With PBEsol, we obtain for a substitutional Zn impurity at the Au site (Zn_Au) in AuAg3Se2 (R32, #155) (on 1 of 4 sublattice sites) a substitution energy E_sub of 0.16 eV.
With PBEsol, we obtain for a substitutional I impurity at the Te site (I_Te) (site 2 of 4) in a sheet of MoTaTe4 (on 1 of 24 sublattice sites) (remark: doubtful) a vacuum work function of 4.73 eV.